First-principles data

crystal	case	method	remark	result
amorphous phase of LaAlO$_{3}$	one Ar atom, at one cell's bottleneck, in a ring of 4 Al, 2 La and 6 O atoms, centred 1.13 Å from the nearest atom of the undisturbed glass, closest contact Ar to O 2.59 Å	PBE0-D3(BJ) on r²SCAN+rVV10 geometries	not checked against measurements; a learned potential made the glass; bonds of the glass change; counted from a lower form of the glass; a structure isn't fully relaxed	barrier to diffusion (highest point of the easiest path through the glass, relative to the lowest site) 3.04 eV
amorphous phase of Nb$_{2}$O$_{5}$	one triplet O2 molecule	r²SCAN on r²SCAN+rVV10 geometries	not checked against measurements; a learned potential made the glass; the search can miss sites where the gas takes an electron or reacts; in some cells what the saddle joins is unconfirmed, or the top is approximate, as no saddle converged, or a lower path may be missing, or counted from a lower form of the glass	barrier to diffusion (highest point of the easiest path through the glass, relative to the lowest site, median over 5 cells) 1.79 eV
amorphous InGaZnO4	one Kr atom	r²SCAN on r²SCAN+rVV10 geometries	not checked against measurements; a learned potential made the glass; in some cells a lower path may be missing, or the gas only turns or shifts at the saddle, or one of the path's saddles is unconfirmed, so the barrier may be too low, or the energy may include a settling of the glass	barrier to diffusion (highest point of the easiest path through the glass, relative to the lowest site, median over 5 cells) 2.84 eV